Simulation summary

Crystal	Symmetry	System	Theory	Result
monoclinic CoAgAs4 (010)	P21/c, monoclinic	12.0 Å film	PBE	E_vac − EF 4.67 eV
Cd2PCl	R3m	(11-20) surface, 10.8 Å film	WC	CBM depth below vacuum 4.10 eV